Simulation summary

compound	space group	system	theory	remark	result
C5Ge3Si6Sn2	#6	-	r²SCAN-L	-	density of states within about 0.4 eV of the Fermi energy 0.164 states/eV per atom
Sc2WBiO8	Cmmm	-	MACE-MPA-0 (machine-learned potential)	without LO-TO splitting	highest optical phonon frequency at Γ 759 cm-1
Cl6MnNa2Pb	#146	neutral Mn-on-Cl antisite (site 2 of 2), 30-atom cell, chemical potentials of the pure elements	r2SCAN meta-GGA	-	E_f 5.16 eV
Al3Ge2NiY3	#157	-	r²SCAN+SOC	-	density of states within about 0.4 eV of the Fermi energy 0.430 states/eV per atom
pseudobrookite-type FeO5Ti2	-	(001) face, slab thickness = 5.0 Å	HISS	-	ionization potential 6.00 eV
MoZr5	#123	-	DFT-LDA	-	density of states within about 0.2 eV of the Fermi energy 1.625 states/eV per atom
AlK3O3	#12	neutral K vacancy (site 2 of 3), supercell of 28 atoms	PBEsol+D3	-	net μ_spin per cell 1 Bohr magnetons; largest local spin magnetic moment μ_spin 0.174 Bohr magnetons
infinite-layer CuO2Sr	#123	Cu-site Sn, 1 out of 8	HSE06 hybrid DFT	doubtful	substitution energy -1.35 eV
OZn	#156	neutral native O interstitial, 30-atom supercell, O-rich conditions	HSE06 hybrid DFT	doubtful: it includes the strain energy of another functional's geometry	E_f 2.13 eV
AlAu4	#87	(100) face, slab thickness = 10.8 Å	HSE06 hybrid DFT	doubtful	WF 4.97 eV
HfO6Sr2Ti	#12	Ti-site vanadium, 1 out of 4	r2SCAN meta-GGA	-	substitution energy 2.33 eV
BaO3Ru	#74	-	r2SCAN meta-GGA	-	density of states within about 0.4 eV of the Fermi energy 0.303 states/eV per atom; spin polarization around the Fermi energy -40.12 %; largest local spin magnetic moment μ_spin 1.452 Bohr magnetons
CaN6Zr5	-	(010) film, approximately 15 Å thick, {110} in cubic notation, with arsenic replacing the outermost nitrogen	HSE06 hybrid DFT	-	WF 4.44 eV
La2O7Zr2 pyrochlore	-	Zr-site Ru, 1 out of 8	HSE06 hybrid DFT	-	calculated maximum gap around the Fermi energy 2.221 eV; calculated E_LUMO − E_HOMO 2.221 eV; net μ_spin per cell 2 Bohr magnetons; largest local spin magnetic moment μ_spin 1.424 Bohr magnetons
monoclinic BaBiO3	C2/m	Ti substituting for Bi (site 2 of 2), 1 in 6	HSE06 hybrid DFT	-	calculated maximum gap around the Fermi energy 0.318 eV; calculated E_LUMO − E_HOMO 0.000 eV
GaVO4	Cmcm	(110) surface, 4.6 Å film	HSE06 hybrid DFT	-	specific surface energy 0.73 J/m^2
Ti4Rh5Al	P4/mmm	(101) surface, 11.5 Å film	HSE06 hybrid DFT	-	WF 3.62 eV
As3CuSn2	#9	-	r2SCAN meta-GGA	-	shortest interatomic distance 2.364 Å
Mg5Y3	#65	-	AM05	-	density of states within about 0.4 eV of the Fermi energy 0.852 states/eV per atom
Rh2SnY	#123	neutral Rh-on-Y antisite, 32-atom cell, chemical potentials of the pure elements	PET-OMat-S (machine-learned potential)	-	E_f 2.60 eV
Br3ClPdTl2	#38	neutral Br vacancy (site 2 of 2), supercell of 28 atoms	HSE06 hybrid DFT	-	calculated E_LUMO − E_HOMO 1.637 eV; net μ_spin per cell 1 Bohr magnetons; largest local spin magnetic moment μ_spin 0.670 Bohr magnetons
MgLa2Ir3Ge4	C222	Pb substituting for Ge (site 1 of 3), 1 in 12	HSE06 hybrid DFT	-	density of states within about 0.4 eV of the Fermi energy 0.439 states/eV per atom
AuIn2Pd5	#139	-	r2SCAN meta-GGA	-	mean atomic volume 16.4 Å³/atom
Ba3F3Se	#148	Se-site As, 1 out of 4	TM	-	net μ_spin per cell 1 Bohr magnetons; largest local spin magnetic moment μ_spin 0.016 Bohr magnetons
AuIrTi	#12	(100) face, slab thickness = 8.7 Å	r2SCAN meta-GGA	-	specific surface energy 1.95 J/m^2
Se3V2	#8	(010) face, slab thickness = 15.5 Å	DFT (PBEsol)	-	specific surface energy 0.39 J/m^2
CsAgCl2	P4/nmm	(100) surface, 12.4 Å film	HSE06 hybrid DFT	-	calculated smallest valence-to-conduction band gap at the same k-point 4.100 eV
LuS2Tl	#166	(11-20) face, slab thickness = 7.7 Å	CHGNet 0.3.0 (machine-learned potential)	-	specific surface energy 0.43 J/m^2
MnPt5	#65	-	DFT (PBEsol)	-	formation energy per atom -0.21 eV per atom
hexagonal La2O3	#164	-	HSE06 hybrid DFT	-	Voigt–Reuss–Hill shear modulus 41.51 GPa; Hill-averaged Young's modulus 111.9 GPa; C11 215.2 GPa; C12 127.3 GPa; C13 83.51 GPa; C33 138.2 GPa
A15 V3Au	Pm-3n	Al substituting for Au, 1 in 8	r2SCAN meta-GGA	-	substitution energy -1.08 eV
AsS2Sn6Te3	#12	Sn-site Ti (site 1 of 2), 1 out of 18	r2SCAN meta-GGA	doubtful: it includes the strain energy of another functional's geometry	substitution energy -2.00 eV